1. Ta4Nb3Co6 (R-3m, rhombohedral): DFT-r2SCAN maximum spin moment within an atomic sphere 1.05 Bohr magnetons, energy of the lowest competing magnetic order relative to the lowest altermagnetic order -0.1 meV per magnetic atom
2. MnSn2SbTe5 (Cmc21): r2SCAN+rVV10 maximum spin moment within an atomic sphere 3.88 Bohr magnetons, energy of the lowest competing magnetic order relative to the lowest altermagnetic order -38 meV per magnetic atom
3. Tl2RuBrCl5 (Fmm2, orthorhombic): r2SCAN+rVV10 maximum spin moment within an atomic sphere 1.28 Bohr magnetons
4. FePa2S6 (P21/c): DFT-r2SCAN maximum spin moment within an atomic sphere 3.32 Bohr magnetons, average spin splitting in the highest 1 eV of occupied states 0.042 eV, mean spin-splitting energy over the first 1 eV of the unoccupied bands 0.014 eV, energy of the lowest competing magnetic order relative to the lowest altermagnetic order 1.9 meV per magnetic atom
5. Cs2PbNpS4 (P2/m, monoclinic): r2SCAN+rVV10 maximum spin moment within an atomic sphere 2.96 Bohr magnetons
6. Mn5(AsO4)3Cl (P6_3/m, hexagonal): r2SCAN+U maximum spin moment within an atomic sphere 4.30 Bohr magnetons, energy of the lowest competing magnetic order relative to the lowest altermagnetic order -0.6 meV per magnetic atom
7. RaYCuFeO5 (P4mm): r2SCAN+U maximum spin moment within an atomic sphere 3.71 Bohr magnetons
8. NaMoCl6 (P4_2/m, tetragonal): r2SCAN+U+rVV10 maximum spin moment within an atomic sphere 0.77 Bohr magnetons, energy of the lowest competing magnetic order relative to the lowest altermagnetic order -3.8 meV per magnetic atom
9. AgSO4 (Pnma): DFT-r2SCAN maximum spin moment within an atomic sphere 0.40 Bohr magnetons, average spin splitting in the highest 1 eV of occupied states 0.018 eV, mean spin-splitting energy over the first 1 eV of the unoccupied bands 0.014 eV, energy of the lowest competing magnetic order relative to the lowest altermagnetic order 4.8 meV per magnetic atom
10. SrNi2Fe2O7 (I4/mmm, tetragonal): r2SCAN+U maximum spin moment within an atomic sphere 3.59 Bohr magnetons
11. FeRhGe2 (Pmc2_1, orthorhombic): DFT-r2SCAN maximum spin moment within an atomic sphere 2.56 Bohr magnetons, energy of the lowest competing magnetic order relative to the lowest altermagnetic order -97 meV per magnetic atom
12. Ba3CaIr2O9 (P-3m1, trigonal): DFT-r2SCAN maximum spin moment within an atomic sphere 0.80 Bohr magnetons